DFT results

Calculations on WF6 adsorbed on a full inhibitor layer of acetic acid (bound by AcOH + NH2* → C2H3O2* + NH3; 4.3 per nm²) on amorphous Si$_3$N$_4$ surface with 4.3 NH$_2$ nm⁻² and 4.3 NH nm⁻² (1.16 nm² surface unit cell) with r2SCAN+rVV10 (remark: one patch of a glass that a learned potential made; the slab has a lower form) yield a d(F_ads–H_surf), shortest of 2.40 angstrom, a precursor W height above the top non-hydrogen atom of the undisturbed layer of 0.9 angstrom and a net molecular charge in the adsorbed state (Bader partitioning) of -0.03 e.